DFT results

compound; case; functional; remark; result
the reaction CH3CH(CH2)NCHCNC(CH2)CH2* → CH3CH(CH2)NCHCNCCH2* + CH2* on Ni-terminated δ-Ni2Si(100) (axes b < a < c); -; r2SCAN+rVV10//rev-vdW-DF2; the same calculation in rev-vdW-DF2 missed its lab check; activation energy (E_a) relative to the adsorbed reactant state 1.22 eV
gaseous Hf(OSi(CH3)(OSiH3)2)CpCl2; -; ωB97X-D3(BJ); -; molecular dipole moment 3.21 D
Ir(111)/double-layer graphene coincidence interface containing O; 1 solute atom/0.83 nm², supercell matching 13:16 surface cells, rotation θ = 13.9°, ε(graphene) = -0.5%, -0.5%; RPBE+D4; "the same calculation in r2SCAN missed its lab check; an idealized interface, with no sites tried inside the graphene"; change in work of separation per solute atom (Rice-Wang model, solute left on the graphene surface, negative for embrittlement) 2.69 eV
amorphous multicomponent oxide with In, Ga and Zn cations in a mole ratio of 1:1:2; Ga atom (bonded to 4 O at 1.82 to 1.84 Å), defect-free, melt-quenched sample 5; r2SCAN with semicore states; "such values missed their lab check; a learned potential made the glass"; ⁷¹Ga quadrupole coupling C_Q (eQV_zz/h) -8.2 MHz
H3O⁺-mediated Si–N hydrolysis in the SiN_x cluster model Si(NH2)2F-NHSiH3 in aqueous acid; associative attack at 1 molar etchant, with 6 more water molecules included explicitly; ωB97M-V/C-PCM//B3LYP-D4; "this method missed its lab check; probably overstates the barrier, as another protonated group would leave first; ωB97M-V's Si-N barriers are far below those from measured etch rates"; "largest free energy barrier at 25 °C measured from the reactants or any preceding minimum 45.7 kJ/mol; log10(k_Eyring/s⁻¹) per bond at 25 °C with 1 mol/L etchant 4.8"
germanium (Ge); B_Ge–V_Ge, at the measured lattice, charge 0, spin 1/2, about Cs symmetry, nucleus: Ge with 4 Ge at 2.45 to 2.47 Å, 2.47 Å from the atom with the most spin, mean of 2 alike; DD-PBE0 on HSE06 geometries; sensitive to the k-mesh; integrated spin magnetization in the atom's Voronoi volume 0.045 electrons
SiH3OH_ads on tungsten (110); -; r2SCAN+rVV10//rev-vdW-DF2; "the same calculation in rev-vdW-DF2 missed its lab check; some starts fell apart, so it may be short-lived"; "adsorbate binding energy (negative = attractive) -3.33 eV; formation energy E_f with respect to gaseous H2O, SiH4 and H2 -4.01 eV"
CH2CHNH2 adsorbed on Al/Ni-terminated NiAl(110); -; detailed balance with unit sticking on optB88-vdW//rev-vdW-DF2; the same calculation in rev-vdW-DF2 missed its lab check on binding energies; "log10 k_des(200 °C) in s⁻¹ 10.0; log10 k_des(300 °C) in s⁻¹ 11.3; log10 k_des(400 °C) in s⁻¹ 12.3"
Si(100)-2×1:H, with a single H on every dimer atom; Mo(C6H6)2 adsorbed, 1.18 nm² surface unit cell; transition-state theory on HSE06-D3(BJ)//r2SCAN+rVV10; "not checked against measurements; a structure isn't fully relaxed"; "Arrhenius E_a for molecular desorption at 250 °C 0.60 eV; lg(k_des/s⁻¹), molecular desorption, T = 150 °C 9.2; lg(k_des/s⁻¹), molecular desorption, T = 250 °C 10.5; lg(k_des/s⁻¹), molecular desorption, T = 350 °C 11.5; lg(k_des/s⁻¹), molecular desorption, T = 450 °C 12.1"
the aqueous cleavage of the Hf-O bond of Hf(OH)3-OHf(OH)3 (a cluster model of HfO2) by two HF; 3 further explicit waters, etchant at 1 mol/L, its parts already together, a path on which the metal first binds the new group; ωB97M-V/C-PCM//B3LYP-D4; "this method missed its lab check; the metal has fewer neighbors than in many solids, so may react far more easily than its film; the metal may hold too few waters; ωB97M-V's barriers on metals are below measured ones; forms with a further bridge, which can be much lower, were left out"; "largest free energy barrier at 25 °C measured from the reactants or any preceding minimum 76.7 kJ/mol; base-10 logarithm of the per-bond Eyring rate in s⁻¹ at 25 °C and a pre-associated etchant concentration of 1 mol L⁻¹ -0.6"
monoclinic gallium oxide; Sn_Ga–V_O, charge +1, on the O site with 3 Ga at 1.84 to 1.94 Å and the Ga site with 4 O at 1.84 to 1.87 Å, atom: Sn with 3 O at 2.05 to 2.08 Å, part of the defect; PBEsol ΔSCF on r2SCAN geometries; such values missed their lab check, which had only other elements; Sn 3d BE shift referenced to the tin-on-gallium defect with charge +1 -0.63 eV
bare AlN(000-1)-2×2 surface with Al adatoms; "reaction NH3(g) → NH2* + H* (dissociative adsorption; NH2 goes to the Al adatom and H to the N rest atom) at an adatom and the nearest rest atom (bare Al and bare N), surface cell area 1.00 nm²"; r2SCAN+rVV10; this method missed its lab check on barriers; "activation barrier from the adsorbed state 0.40 eV; ΔE_TS with reactants at infinite separation as reference -1.50 eV; reverse activation energy 1.67 eV"
InGaZnO4 in the amorphous state; "Ga atom (bonded to 4 O; 3.70 Å from the defect) at interstitial H (charge -1; as H on metal; nearest metals In at 1.9 Å, In at 1.9 Å, Ga at 2.8 Å, Ga at 2.8 Å and Zn at 3.2 Å)"; LAK on r2SCAN geometries; "such values missed their lab check; a learned potential made the glass; usually not the lowest form at this charge; includes a lasting rearrangement of the glass"; ⁷¹Ga quadrupole coupling C_Q (eQV_zz/h) 10.4 MHz
reaction Ru(PhEt)(chd)* + O* → Ru(PhEt)* + cyclo[CH(O)CH2CH2CHCHCH]* on Ru(0001); PhEt: ethylbenzene, chd: 1,3-cyclohexadiene; harmonic transition-state theory on r2SCAN+rVV10//rev-vdW-DF2; "the same calculation in rev-vdW-DF2 missed its lab check on barriers; the path may rise further; only an estimate, as no saddle converged"; "log10(k_f/s⁻¹) at 200 °C, per site at unit coverages 0.7; log10(k_f/s⁻¹) at 300 °C, per site at unit coverages 2.8; log10(k_f/s⁻¹) at 400 °C, per site at unit coverages 4.3; log10(k_rev/s⁻¹) at 300 °C, per site at unit coverages -9.2"
the reaction Ir(MeCp)(chd)* + O* → Ir(cyclo[C(CH2)CHCHCHCH])(chd)* + OH* on Ir(111) precovered with 5.0 O per nm²; 1.61 nm² cell, chd: 1,3-cyclohexadiene; RPBE//rev-vdW-DF2; the clean surface's cell may differ in width; change in apparent activation energy relative to the clean surface, both measured from the gas phase 0.57 eV
otherwise H-covered 4H-SiC(0001) with bilayer steps; "reaction SiCl2(g) → SiCl2* (addition to dangling bonds; the Si atom bridges the two sites) at an atom of a step's edge and the lower terrace's nearest (bare C and bare Si), 2.62 nm² cell"; HSE06-D3(BJ)//r2SCAN+rVV10; not checked against measurements; reaction energy relative to the separated reactants -4.40 eV